Simulation summary

Calculations on the reaction Ru(EtCp)2* → Ru(EtCp)* + (EtCp)* on Ru(0001) precovered with 5.0 O per nm² (slab cell with a surface area of 1.59 nm²) with harmonic transition-state theory on RPBE//rev-vdW-DF2 (remark: a lower path, on which other bonds change too, may exist; the path may rise further; any barrier to entering the layer is left out; only an estimate, as no saddle converged; may be too fast, as any rise to the separated fragments isn't counted) yield a log₁₀ of the reaction probability per gas-surface collision at 300 °C, without blocking by the layer of -28.9.
With harmonic transition-state theory on optB88-vdW//rev-vdW-DF2, we obtain for MoOCl₄* → MoCl₄* + O* on Mo(110) precovered with 10.7 O/nm² (slab cell with a surface area of 1.12 nm²) (remark: the same calculation in rev-vdW-DF2 missed its lab check on clean surfaces' barriers; the layer has a lower arrangement that the search missed; the barrier may be far too high, as the path may not begin at the reactant's lowest pose; the layer rearranges into a higher form than its reference, and a lower one may exist; may be too fast, as any rise to the separated fragments isn't counted) a log₁₀ of the reaction probability per gas-surface collision at 300 °C, without blocking by the layer of 0.0.
With harmonic transition-state theory on RPBE//rev-vdW-DF2, we obtain for the loss of one H atom from adsorbed CH₃OH to the Rh(111) surface, leaving CH₃O* and H*, at a CO precoverage of 6.0 per nm² (slab cell with a surface area of 1.01 nm²) (remark: any barrier to entering the layer is left out) a log₁₀ of the reaction probability per gas-surface collision at 300 °C, without blocking by the layer of -10.3.
With harmonic transition-state theory on RPBE//rev-vdW-DF2, we obtain for N₂H₄* → 2 NH₂* on NH-precovered Ir(111) (3.9 NH/nm²) (slab cell with a surface area of 1.03 nm²) (remark: the layer has a lower arrangement that the search missed; the search may have missed a lower arrangement of the layer; any barrier to entering the layer is left out) a log₁₀ of the reaction probability per gas-surface collision at 300 °C, without blocking by the layer of -6.0.